With HISS, we obtain for an Al_Si-Hᵢ pair in α-quartz SiO₂ (spin state with total moment 0 μB for defect charge 0 and 1 μB for defect charge -1) (remark: one charge is never the lowest (negative U); other motions may carry the capture; one vibration describes it poorly; the carrier changes its orbital on the way; from an extrapolated curve; such barriers missed their lab check, and real ones can be far lower) a Marcus capture barrier (hole capture at charge -1) of 0.42 eV.
Calculations on N on Si's site next to interstitial Ni in diamond cubic Si in Fd-3m (net spin 1 μB at charge 0 and 0 μB at charge -1) with DD-r²SCAN (remark: such barriers missed their lab check, and real ones can be far lower) yield a Marcus capture barrier (electron capture at charge 0) of 0.56 eV and a Marcus capture barrier (hole capture at charge -1) of 0.25 eV.